{"formula": "gas-phase reaction SiI4 → SiI3 + I", "xc": "PBE0-D3(BJ)", "initial-state Si-I bond length for the ligand that is lost [Å]": 2.431, "total bond order to the leaving ligand (Wiberg-Mayer analysis)": 0.96, "reciprocal of the compliance constant of the bond that breaks [N/m]": 180, "total Bader charge of the departing ligand in the reactant complex [e]": -0.51, "unrelaxed electronic dissociation energy [kJ mol⁻¹]": 296}